Calculated properties

[DFT-r2SCAN] Al3 Mo1 Ru4 (space group No. 139): incompressibility = 245 GPa
[DFT-r2SCAN] Fe1 Li1 Ni1 O4 (space group No. 2): incompressibility = 131 GPa
[r²SCAN+rVV10] Pd1 Se1 Te1 (space group No. 156): incompressibility = 67 GPa
[r²SCAN+rVV10] Ag16 In15 Se8 Ta1 Te24 (space group No. 1): incompressibility = 46 GPa
[DFT-r2SCAN] As1 Li1 Sr1 (space group No. 62): incompressibility = 42 GPa
[r²SCAN+rVV10] Al1 Cd1 S1 Sb1 (space group No. 29): incompressibility = 56 GPa
[r²SCAN+U+rVV10] O6 Pd1 V2 (space group No. 15): incompressibility = 60 GPa
[DFT-r2SCAN] Cu1 Nb2 Si2 (space group No. 12): incompressibility = 197 GPa
[DFT-r2SCAN] Pd3 Sc1 Zn2 (space group No. 65): incompressibility = 144 GPa
[r²SCAN+rVV10] Ag1 Ga1 S3 Zn1 (space group No. 122): incompressibility = 76 GPa
[DFT-r2SCAN] Mn2NiPtSb2 (space group R3m): incompressibility = 114 GPa
[DFT-r2SCAN] B1 C1 Th1 (space group No. 91): incompressibility = 134 GPa
[r²SCAN+rVV10] Bi3 La1 O12 Ti3 (space group No. 7): incompressibility = 101 GPa
[r²SCAN+rVV10] Ba1 Rh1 Sb2 (space group No. 63): incompressibility = 69 GPa
[DFT-r2SCAN] Hg1 Pb26 (space group No. 225): incompressibility = 43 GPa
[DFT-r2SCAN] Gd1 Hg3 (space group No. 194): incompressibility = 67 GPa
[DFT-r2SCAN] Lu2TlC (space group P63/mmc): incompressibility = 82 GPa
[r²SCAN+rVV10] α-silver orthovanadate: incompressibility = 79 GPa
[DFT-r2SCAN] IrIn (space group C2/m): incompressibility = 173 GPa
[r²SCAN+rVV10] Ag2 Ge1 S2 Te1 (space group No. 9): incompressibility = 51 GPa
[r²SCAN+rVV10] Sr2BiFeS5 (space group Pnma): incompressibility = 43 GPa
[DFT-r2SCAN] Cd3 O6 Re1 (space group No. 14): incompressibility = 141 GPa
[DFT-r2SCAN] 15R-zinc sulphide: incompressibility = 78 GPa [measured: ZnS (β, F-43m): bulk modulus 76.6 GPa]
[DFT-r2SCAN] Al7 N16 Sb1 Ti8 (space group No. 2): incompressibility = 263 GPa
[DFT-PBEsol] CuGe64 (space group R-3m): incompressibility = 65 GPa
[r²SCAN+rVV10] 4H-Ag (space group P63/mmc): incompressibility = 113 GPa [measured: Ag (fcc, Fm-3m): bulk modulus 104 GPa (293 K, adiabatic)]
[DFT-r2SCAN] C1 Pt1 Ti3 (space group No. 63): incompressibility = 188 GPa
[DFT-r2SCAN] Bi1 Ca1 La1 O6 Sr1 (space group No. 7): incompressibility = 119 GPa
[r²SCAN+rVV10] indium monotelluride (InTe) (space group No. 225): incompressibility = 49 GPa [measured: bulk modulus 69.7 GPa (6-coordinate)]
[DFT-r2SCAN] Ge2 Sb2 Y5 (space group No. 64): incompressibility = 67 GPa
[DFT-r2SCAN] Ca1 Rh6 Sb1 Si3 (space group No. 187): incompressibility = 189 GPa
[r²SCAN+rVV10] CaZrV2O8 (space group I-4m2): incompressibility = 152 GPa